Calculated properties

r2SCAN+U shifted to the HSE06 gap run on UNb₂O₆ in C2/m, No. 12 finished: refractive index at 589 nm (at 15° from c) = 2.70, refractive index at 589 nm (at 13° from a) = 3.27, refractive index at 589 nm (along b) = 3.71
r2SCAN shifted to the HSE06 gap run on EuZnAsF in P4/nmm, No. 129 finished: refractive index at 589 nm (across c) = 3.05, refractive index at 589 nm (along c) = 2.92
r2SCAN+U+rVV10 shifted to the HSE06 gap run on Rb2MnBr4 in P21/m finished: refractive index at 589 nm (along b) = 1.73, refractive index at 589 nm (at 37° from a) = 1.73, refractive index at 589 nm (at 17° from c) = 1.74
r2SCAN shifted to the HSE06 gap run on Ca3AlP3 in P21/c finished: refractive index at 589 nm (at 27° from c) = 2.99, refractive index at 589 nm (along b) = 3.07, refractive index at 589 nm (at 36° from a) = 3.10
r2SCAN shifted to the HSE06 gap run on Li₂BaP₂O₇ in C2/c, No. 15 finished: refractive index at 589 nm (along b) = 1.62, refractive index at 589 nm (at 4° from a) = 1.63, refractive index at 589 nm (nearly perpendicular to the ab plane) = 1.64
r2SCAN+rVV10 shifted to the HSE06 gap run on Tl2Mg3Cl8 in C2/m finished: refractive index at 589 nm (along b) = 1.79, refractive index at 589 nm (along c) = 1.80, refractive index at 589 nm (perpendicular to the bc plane) = 1.85
r2SCAN+rVV10 shifted to the HSE06 gap run on Ag₃SbBr₂Cl₆ in C2/m, No. 12 finished: refractive index at 589 nm (at 26° from c) = 0.81, refractive index at 589 nm (along b) = 1.11, refractive index at 589 nm (at 22° from a) = 1.98
r2SCAN+U shifted to the HSE06 gap run on MnGaF₅ in Immm, No. 71 finished: refractive index at 589 nm (along a) = 1.46, refractive index at 589 nm (along b) = 1.45, refractive index at 589 nm (along c) = 1.47
r2SCAN+rVV10 shifted to the HSE06 gap run on SrAc₂S₄ in I-42d, No. 122 finished: refractive index at 589 nm (across c) = 2.52, refractive index at 589 nm (along c) = 2.54
r2SCAN+U shifted to the HSE06 gap run on Na₂WMoO₆ in P2₁/c, No. 14 finished: refractive index at 589 nm (nearly perpendicular to the ab plane) = 2.22, refractive index at 589 nm (at 42° from a) = 3.10, refractive index at 589 nm (at 41° from b) = 3.13
r2SCAN+rVV10 shifted to the HSE06 gap run on β-Pb₃(PO₄)₂ in R-3m, No. 166 finished: refractive index at 589 nm (across c) = 2.12, refractive index at 589 nm (along c) = 2.09; vs experimental value: Pb3(PO4)2 (hexagonal): refractive index = 1.97 (at 589 nm, in the basal plane), refractive index = 1.936 (at 589 nm, along c)
r2SCAN+rVV10 shifted to the HSE06 gap run on PbZrBr₆ in C2/m, No. 12 finished: refractive index at 589 nm (along b) = 2.16, refractive index at 589 nm (at 24° from c) = 2.32, refractive index at 589 nm (at 41° from a) = 2.41